Calculated properties

r2SCAN+rVV10 run on initially bare amorphous InGaZnO4, after replacing 3.4 O per nm² by S, 1.16 nm² cell (remark: from a provisional projection; one patch of a glass that a learned potential made) finished: mean ICOHP of the intact In–O back bonds before modification, for surface In bonded to 2 S of the added atoms = -3.42 eV, mean ICOHP of the intact In–O back bonds after modification, for surface In bonded to 2 added S = -3.43 eV
r2SCAN+rVV10 run on initially bare HfO2(-111) (monoclinic phase), 3.1 O/nm² exchanged, 2 Br in for every O out, periodic surface cell, 1.31 nm² in area (remark: from a provisional projection) finished: mean ICOHP of the intact Hf–O back bonds before modification, for surface Hf bonded to 1 Br of the added atoms = -4.43 eV, mean ICOHP of the intact Hf–O back bonds after modification, for surface Hf bonded to 1 added Br = -4.54 eV
r2SCAN+rVV10 run on bare anatase TiO2(101) after chlorine-for-oxygen substitution (0.9 O nm⁻² replaced, Cl:O exchange ratio 2:1), periodic surface cell, 1.16 nm² in area (remark: from a provisional projection) finished: mean ICOHP of the intact Ti–O back bonds before modification, for surface Ti bonded to 1 Cl of the added atoms = -4.33 eV, mean ICOHP of the intact Ti–O back bonds after modification, for surface Ti bonded to 1 added Cl = -4.39 eV
r2SCAN+rVV10 run on α-cristobalite SiO2(101) with 4.9 F per nm², after replacing 2.5 O per nm² by 2 F each, 1.63 nm² cell (remark: from a provisional projection) finished: mean ICOHP of the intact Si–O back bonds before modification, for surface Si bonded to 1 F of the added atoms = -9.09 eV, mean ICOHP of the intact Si–O back bonds after modification, for surface Si bonded to 1 added F = -9.26 eV
r2SCAN+rVV10 run on MgO(100) slab with 5.7 HF per nm² adsorbed on its originally bare surface, periodic surface cell, 1.41 nm² in area (remark: a rebuilt layer, which a real surface needn't reach; from a provisional projection) finished: mean ICOHP of the intact Mg–O back bonds before modification, for surface Mg bonded to 1 F of the added atoms = -1.40 eV, mean ICOHP of the intact Mg–O back bonds after modification, for surface Mg bonded to 1 added F = -1.42 eV
r2SCAN+rVV10 run on (010)-oriented β-Ga2O3 with a hydroxylated surface (5.8 bridging and 5.8 terminal OH per nm²), treated with HF to an adsorbed density of 0.7 nm⁻², periodic surface cell, 1.37 nm² in area (remark: from a provisional projection) finished: mean ICOHP of the intact Ga–O back bonds before modification, for surface Ga bonded to 1 F of the added atoms = -4.88 eV, mean ICOHP of the intact Ga–O back bonds after modification, for surface Ga bonded to 1 added F = -4.96 eV